HgTeO3 (P-1), Cd substituting for Hg (5-fold site), 1 in 8 / r2SCAN+D3(BJ) (remark: doubtful: it includes the strain energy of another functional's geometry) / substitution energy E_sub: -2.0 eV